{"formula": "LiAl2PN4", "sg": "No. 121", "xc": "DFT-r2SCAN", "enthalpy of formation [eV atom⁻¹]": -1.29}
{"formula": "MnS2", "sg": "R-3m", "xc": "r2SCAN+rVV10", "compression modulus [GPa]": 38, "experiment": "MnS2 (hauerite, Pa-3): bulk modulus 76 GPa (powder, isothermal, static compression)"}
{"formula": "Mn3ScO6", "sg": "P1", "xc": "DFT-r2SCAN", "enthalpy of formation [eV atom⁻¹]": -2.43}
{"formula": "NbV7O8", "sg": "No. 35", "xc": "DFT-HSE06", "maximum magnetic moment on an individual atom [μ_B]": 2.17, "magnetisation μ_0M [T]": 0.00}